compound & method & result \\
\hline
P63mc ZnS(10-10) [4H polytype] on I4/mmm KrF2(101) & r2SCAN+rVV10 with HSE06 band edges & barrier height for holes going from ZnS to KrF$_2$ 2.54 eV; barrier height for electrons going from KrF$_2$ to ZnS 1.33 eV \\
R-3c AlF3(01-12) on I4/mmm Sr4As2O(001) & r2SCAN+rVV10 with HSE06 band edges & barrier height for holes going from AlF$_3$ to Sr$_4$As$_2$O -9.20 eV; barrier height for electrons going from Sr$_4$As$_2$O to AlF$_3$ -0.20 eV \\